First-principles data

Compound  Symmetry  Case  Functional  Remark  Result
Ti2GaN  P63/mmc  Bi substituting for Ga, 1 in 8  GAM  -  density of states within about 0.4 eV of the Fermi level 0.468 states/eV per atom
dittmarite-type KH2NiPO5  -  -  PBEsol  doubtful  electron effective mass 7.33 electron masses
YRhBi2  #12  -  r²SCAN  doubtful: the cells may differ in a second way, such as a distortion that only some of them made, so their differences needn't come from the stated change  density of states within about 0.4 eV of the Fermi level 0.678 states/eV per atom
BaSi2 (barium disilicide)  #191  Cs_Ba center, x_Cs = 12.5%  rVV10  -  density of states within about 0.4 eV of the Fermi level 0.544 states/eV per atom
FePd5Au2  #139  Mn_Fe center, 1 in every 4 substituted  r²SCAN  -  substitution energy -1.30 eV
Mo2CoAl9  #1  -  PBEsol+DMFT  -  largest lasting moment of a d shell in the paramagnet 0.354 μB; largest instantaneous moment of a d shell 1.765 μB
Ti2RuSi2(100)  #127  12.3 Å thin film  LDA  doubtful: it includes the strain energy of another functional's geometry  surface energy 2.63 J/m²
HfWTi2O8  #21  neutral V_O center (next to 1 Hf and 2 Ti), pure-element reservoirs, 36-atom supercell  LDA  doubtful: it includes the strain energy of another functional's geometry  formation energy 6.82 eV
Zr2In(001)  #12  13.8 Å thin film  HSE03  -  calculated band gap 0.00 eV
Ni4ZnAl3(110)  #123  6.1 Å thin film  SG4  -  work function 4.73 eV
Ti3Ta2NbRu6  #99  W_Ta center (site 2 of 2), 1 in every 4 substituted  r²SCAN  -  density of states within about 0.4 eV of the Fermi level 0.768 states/eV per atom
SrCuGa2Al  #119  -  PBEsol  -  density of states within about 0.2 eV of the Fermi level 0.355 states/eV per atom; shear modulus (Hill average) 39.25 GPa; Young's modulus (Hill average) 98.81 GPa; elastic constant C11 125.8 GPa; elastic constant C12 23.03 GPa; elastic constant C13 50.77 GPa